Simulation summary

| compound | system | method | remark | result |
|---|---|---|---|---|
| amorphous HfO2 with 6.7 OH groups/nm² | Si atom (bonded to 3 Cl and Si, and to 2 O of the surface) of intact adsorbed Si2Cl6, θ = 0.84 nm⁻² | HSE06 ΔSCF on r²SCAN+rVV10 geometries | not checked against measurements; one small patch, and a learned potential made the glass; at best metastable, as a reacted form is lower | Si 2p3/2 binding energy shift relative to Si bonded to 3 Cl and Si in gas-phase Si2Cl6 -2.18 eV |
| pristine monoclinic ZrO2(-111) | Si atom (bonded to 4 H, and to O of the surface) of intact adsorbed SiH4, θ = 0.75 nm⁻² | PBEsol ΔSCF on r²SCAN+rVV10 geometries | not checked against measurements; at best metastable, as a reacted form is lower | Si 2p3/2 core-level shift with respect to Si bound to 4 H atoms in gaseous SiH4 -1.61 eV |
| bare MgO(100) | Si atom (bonded to 2 H and 2 I, and to O of the surface) of intact adsorbed SiH2I2, coverage 0.71 per nm² | PBEsol ΔSCF on r²SCAN+rVV10 geometries | not checked against measurements | Si 2p3/2 core-level shift relative to Si bonded to 2 H and 2 I in gas-phase SiH2I2 -2.02 eV |
| Ge(111) with a full monolayer of H, one bound to each top Ge atom | Si atom (in C3H9Si; bonded to 3 C, and to Ge of the surface) of the adsorbed product of the step Ge-H* + SiMe3(NMe2) → Ge-SiMe3* + HNMe2, θ = 0.80 nm⁻² | PBEsol ΔSCF on r²SCAN+rVV10 geometries | not checked against measurements; the product may have lower forms | Si 2p3/2 XPS chemical shift vs. Si bonded to N and 3 C in gas-phase DMATMS -1.28 eV |
| α-cristobalite SiO2 (101) with a trimethylsiloxy grafting density of 2.4 nm⁻² and a surface OH density of 2.4 nm⁻² | Si atom (bonded to 2 H, and to O of the surface) of intact adsorbed SiH2, θ = 0.61 nm⁻² | HSE06 ΔSCF on r²SCAN+rVV10 geometries | not checked against measurements; one of several forms of this termination; at best metastable, as a reacted form is lower | Si 2p3/2 core-level shift with respect to Si bound to 2 H atoms in gaseous SiH2 -3.19 eV |
| bare Cu(100) | Si atom (bonded to N and 3 C) of intact adsorbed SiMe3(NMe2), coverage 0.99 per nm² | r²SCAN ΔSCF on r²SCAN+rVV10 geometries | not checked against measurements; the hole is probably overscreened in this small cell | core-level Si 2p3/2 binding-energy shift (relative to Si bonded to N and 3 C in gaseous SiMe3(NMe2), after adding the adsorbate-free surface's work function) -0.02 eV; final-state (screening) part of the Si 2p3/2 shift (relative to Si bonded to N and 3 C in gaseous SiMe3(NMe2), after adding the adsorbate-free surface's work function) -1.64 eV |
| fluorine-passivated Si(100)-2×1 surface with a single F on every dimer atom | Si atom (in H8NSi3; bonded to 2 H and N, and to F of the surface) of reacted trisilylamine (split into FH8NSi3 (with F from the slab, with no bond to the surface) and H (on Si)), θ = 0.85 nm⁻² | HSE06 ΔSCF on r²SCAN+rVV10 geometries | not checked against measurements; other products may be lower | Si 2p3/2 CLS (reference: Si bonded to 3 H and N in SiH3(NSi2H6) gas) 0.61 eV |
| hexagonal La2O3(0001) hydroxylated to 10.0 OH groups/nm² | Si atom (in C3H9Si; bonded to 3 C, and to O of the surface) of reacted SiMe3Cl (split into C3H9Si (on O) and Cl (on La)), θ = 0.83 nm⁻² | r²SCAN ΔSCF on r²SCAN+rVV10 geometries | not checked against measurements; one of several forms of this termination; the surface is metastable, as it has a lower form; other products may be lower; a little less sure, as it converged slowly | Si 2p3/2 XPS chemical shift vs. Si bonded to 3 C and one Cl in gas-phase TMCS -2.64 eV; core-hole screening contribution to the silicon 2p3/2 shift relative to Si bonded to 3 C and Cl in gaseous Me3SiCl -1.00 eV |